Simulation summary

monoclinic RbAgCaCl4 (#11) | r²SCAN+rVV10 shifted to the HSE06 gap | refractive index at 589 nm (along b): 1.71 | refractive index at 589 nm (at 13° from c): 1.74 | refractive index at 589 nm (at 20° from a): 1.76
CaTa4S8 (P63/mmc) | HSE06 hybrid DFT | calculated band gap: 0.00 eV
L12 YPd3 (Pm-3m) | r2SCAN meta-GGA | mean interband ε2 from 800 to 2500 nm: 5.2
Na3TmY2S6 (C2/m) | r2SCAN meta-GGA | nearest neighbours (Tm–S): 2.71 Å | nearest neighbours (Y–S): 2.74 Å | nearest neighbours (Na–S): 2.90 Å